| Compound | Space group | System | Theory | Result |
|---|---|---|---|---|
| GeSiO4 | Cmmm | temperature: 300 | Boltzmann equation in r²SCAN | mean lattice thermal conductivity at 300 K by the Boltzmann equation in r2SCAN 52.64 W/(m K); lattice thermal conductivity in r2SCAN at 300 K in the worst direction 40.9 W/(m K); ratio of the best direction's lattice thermal conductivity to the worst's at 300 K by the Boltzmann equation in r2SCAN 1.68; mean width of the phonons, as a share of their frequency, at 300 K by the Boltzmann equation in r2SCAN 0.70 %; share of the lattice thermal conductivity that is tunnelling between modes at 300 K by the Boltzmann equation in r2SCAN 0.70 % |
| (021)-oriented orthorhombic Ag3Sn surface | - | - | r²SCAN | work function 4.3 eV |